With rev-vdW-DF2, we obtain for the band of the rock of CH3 bonded to N (mixed with the antisymmetric N-C stretch of CH3 bonded to N; the 4th highest in wavenumber of 4 such; one mode per cell) at the reacting site before the step O-H* + O-SiMe2(NMe2)* → (O)2SiMe2* + HNMe2 (earlier: SiMe2(NMe2)2 binds at O-H and loses NMe2 as HNMe2) on amorphous SiO2 with 4.1 OH per nm² (1.5 nm² cell) (remark: not checked against measurements; one small patch, and a learned potential made the glass) an infrared intensity (per cell, field normal to the surface) of 6.6 km/mol.